Calculated properties

When strontium gold phosphide (Sr6Au5P) (Immm) is calculated with r2SCAN, the width of the hyperbolic region is 0.00 eV and the interband ε_2 averaged over 800–2500 nm is 21.
When intermetallic ScMg14Zn (P4/mmm) is calculated with r2SCAN, the width of the hyperbolic region is 0.00 eV and the interband ε_2 averaged over 800–2500 nm is 85.